Computed values

formula	case	method	remark	result
wurtzite AlN with Ca on 12.5% of the cation sites and Ti on 12.5% of the cation sites	stress-free, one quasi-random Al36Ca6Ti6N48 cell	hybrid DFT (HSE06)	not checked against measurements	a-axis length 3.221 Å; c-axis lattice constant 5.047 Å
InGaZnO$_{4}$ with an amorphous structure	Zn atom (bonded to 4 O; to 5 O without the defect; 3.74 Å from the defect) at an O vacancy holding one H (charge -1; as H on metal; the missing O was bonded to 2 In, 1 Ga and 1 Zn; nearest metals In at 1.6 Å, In at 2.0 Å, Zn at 2.2 Å, Ga at 3.3 Å and Ga at 3.4 Å)	DFT (r2SCAN)	not checked against measurements; a learned potential made the glass; metals trap two of the electrons, and in HSE06 such forms are almost never as stable as charge +1; without the cell's charged background, about 0.2 eV higher per unit of positive charge; with the core hole its sign may differ	initial-state zinc 1s core-electron binding energy minus its mean value in the film without defects 0.00 eV; initial-state chemical shift of the Zn 1s XPS binding energy from the same atom's defect-free value -0.02 eV
Si-doped wurtzite AlN with Si on 6.25% of cation sites and charge-compensating vacancies on 2.08% of cation sites	(0001)-oriented film at -2% biaxial strain, single Al$_{44}$Si$_{3}$N$_{48}$ special quasirandom structure	DFT (LDA)	the same calculation in r2SCAN+rVV10 missed its lab check	electromechanical coupling coefficient k_t² 4.7 %
H-substituted ZnO (P63mc, O-site dopant fraction 6.25%, dopant concentration 2.6×10²¹ cm⁻³)	ordered array of charge-neutral dopants, undoped r2SCAN cell parameters, dopant point group 3m	DFT (r2SCAN)	not checked against measurements; another form is close in energy, and other methods may prefer it	SOC correction to E$_{F}$ − E$_{C}$ in a rigid-band model of the pristine host at equal electron density 0.000 eV
parallel bilayer of BN in Ab Ab stacking	under +1% biaxial strain, stacking listed bottom to top, anions in uppercase	HSE06-D3(BJ) on r2SCAN+rVV10 geometries	not checked against measurements; sensitive to the layer spacing, which this method didn't relax	energy relative to Ab Bc stacking 22.48 meV per unit cell
conversion of adsorbed CH$_{3}$CH$_{2}$OH and adsorbed fluorine into adsorbed CH$_{3}$CH$_{2}$O and adsorbed HF on Mo(110)	-	harmonic transition-state theory on RPBE//rev-vdW-DF2	-	common logarithm of the rate constant of the back reaction in s⁻¹ per site, at 300 °C and unit coverages 8.8
isolated Cu adatom on an unsupported InSe monolayer	-	hybrid DFT (HSE06)	-	favoured charge state q for E$_{F}$ in the middle of the gap 1 e; most positive stable charge state 1 e; lowest stable charge state -1 e
the gas-phase dissociation SnHCl2 → SnCl2 + H	-	ωB97M-V//ωB97X-D3(BJ)	not checked against measurements	BDE at 0 K 1.05 eV
NH3 adsorbed on bare θ-TaN(0001), ending in Ta	coverage 1.12 per nm², intact	r2SCAN+rVV10	the surface is metastable, as it has a lower form	surface deformation energy 0.12 eV; deformation energy of the adsorbate 0.01 eV; interaction term of the adsorption energy, with adsorbate and surface in their deformed geometries -1.49 eV; E$_{ads}$,nl (nonlocal dispersion part of the adsorption energy) -0.17 eV; ΔZPE_ads 0.10 eV; highest-frequency harmonic mode of the adsorbate 3520 1/cm
Ta(NtBu)(NEt2)3 adsorbed on 4H-SiC(0001), with one OH on each top Si atom	molecular adsorption, coverage 0.56 nm⁻²	r2SCAN+rVV10	not checked against measurements; an idealized termination	adsorption energy (negative if bound) -0.99 eV
the gas-phase reaction Cr(CO)5(PEt3) → Cr(CO)4(PEt3) + CO	-	a collision-limit estimate on CCSD(T)//PBE0-D3(BJ)	not checked against measurements; the program warned about an electronic state	upper bound on log10(k∞/s⁻¹) at 200 °C -1.2; upper bound on log10(k∞/s⁻¹) at 300 °C 2.3; upper bound on log10(k∞/s⁻¹) at 400 °C 4.7
amorphous InGaZnO_x (In/Ga/Zn molar ratio 1/4/1)	In atom (bonded to 6 O at 2.08 to 2.25 Å), melt-quench model no. 2, without defects	DFT (r2SCAN)	such values missed their lab check, which had only other elements; a learned potential made the glass	QCC C_Q for In-115 154 MHz; EFG asymmetry parameter η 0.87
Se-site Cl in free-standing 1T-ZrSe$_{2}$ single layer	-	hybrid DFT (HSE06)	depends on the cell's size; not checked against measurements	zero-charge defect formation energy, reservoirs Cl$_{2}$ gas and elemental solid Se -0.42 eV
Ba-doped monoclinic HfO$_{2}$ (P21/c) with Ba on 3.12% of cation sites and charge-compensating vacancies on 1.56% of O sites	coherent with the (001) plane of the polar phase at +2% biaxial strain, in its own most stable orientation, one SQS supercell (Hf$_{31}$BaO$_{63}$)	DFT (r2SCAN)	not checked against measurements	shortest cell edge in the pseudocubic setting 5.134 Å; intermediate edge length of the pseudocubic cell 5.142 Å; longest edge of the pseudocubic cell 5.375 Å
gas-phase CF$_{2}$Br fragmenting into CF$_{2}$ and atomic bromine	-	B2GP-PLYP-D3(BJ)//ωB97X-D3(BJ)	not checked against measurements	BDE at 0 K 1.44 eV
C$_{2}$HF + H dissociation channel of the isolated CHF=CH molecule	parent molecule: 2-fluorovinyl radical	B2GP-PLYP-D3(BJ)//ωB97X-D3(BJ)	not checked against measurements	BDE at 0 K 1.98 eV